First-principles data

With PBEsol ΔSCF on r2SCAN+rVV10 geometries, we obtain for an O atom (in Br2HHfO; bonded to H and Hf; donating an H bond to O) of the adsorbed product of the step O-HfBr3* + H2O → O-HfBr2(OH)* + HBr (earlier: HfBr4 binds at O-H and loses Br as HBr) on α-cristobalite SiO2 (101) with silanol number αOH = 4.9 nm⁻² (single silanols) (coverage 0.61 per nm²) (remark: not checked against measurements; the product may have lower forms) a core-level O 1s binding-energy shift (relative to O bonded to 2 H in gaseous H2O) of -2.95 eV.
Calculations on antipolar o-HfO2 (Pbca) with Ti substituted at 6.25% of the cation sites (clamped to the polar phase's (111) plane at -3% biaxial strain, in its own lowest orientation, one quasi-random Hf30Ti2O64 cell) with HSE06 on r2SCAN+rVV10 geometries (remark: not checked against measurements) yield a highest filled level relative to the polar Pca21 film's (aligned at the anions) of -0.15 eV and a lowest empty level relative to the polar Pca21 film's (aligned at the anions) of -0.05 eV.